DFT results

CsK2OsO4 (100) surface (I-4m2, #119), 6.4 Å thick layer
functional: DFT-PBEsol
surface energy: 0.33 J/m²

Nb2WMo8 (001) surface (C2/m, #12), 20.4 Å thick layer
functional: SG4
remark: doubtful: it includes the strain energy of another functional's geometry
surface energy: 3.52 J/m²

Sc5HfN6 (010) surface (C2/m, #12), 4.7 Å thick layer
functional: DFT-PBEsol
surface energy: 3.09 J/m²

Au3Ag (11-20) surface (P-6m2, #187), 8.6 Å thick layer
functional: MS0
remark: doubtful: it includes the strain energy of another functional's geometry
surface energy: 1.01 J/m²